Calculations on orthorhombic YSeF [Pnma] with HSE06 hybrid DFT yield a calculated maximum gap around the Fermi energy of 3.383 eV and a calculated E_LUMO − E_HOMO of 3.383 eV.

With OFR2, we obtain for a neutral phosphorus-on-antimony antisite defect (PSb) in monoclinic B4PAs2Sb [Cm] (simulation box of 48 atoms) a calculated maximum gap around the Fermi energy of 0.928 eV and a calculated E_LUMO − E_HOMO of 0.928 eV.

Calculations on rhombohedral Ba2LaTaO6 [R-3] with GW (G0W0@r2SCAN) yield a calculated maximum gap around the Fermi energy of 5.214 eV and a calculated E_LUMO − E_HOMO of 5.214 eV.

Calculations on As substituting for S (next to 1 Th) in Cs2BaThS4 [P2/m] (6.25% As) with r2SCAN meta-GGA yield a calculated maximum gap around the Fermi energy of 0.964 eV and a calculated E_LUMO − E_HOMO of 0.669 eV.

Calculations on a neutral S-on-Sn antisite in TiSnS4 [P2221] (24-atom cell) with AM05 yield a calculated maximum gap around the Fermi energy of 0.676 eV and a calculated E_LUMO − E_HOMO of 0.676 eV.

Calculations on trigonal Sn3GeS2Se6 [P3m1] with B3LYP yield a calculated maximum gap around the Fermi energy of 1.129 eV and a calculated E_LUMO − E_HOMO of 1.129 eV.

Calculations on Pb substituting for Ba (12-fold site) in BaHf2O5 [C2/m] (1 in 6) with DD-r2SCANH yield a calculated maximum gap around the Fermi energy of 6.324 eV and a calculated E_LUMO − E_HOMO of 6.324 eV.

With BEEF-vdW, we obtain for orthorhombic BiVO4 [Pnna] a calculated maximum gap around the Fermi energy of 2.421 eV and a calculated E_LUMO − E_HOMO of 2.421 eV.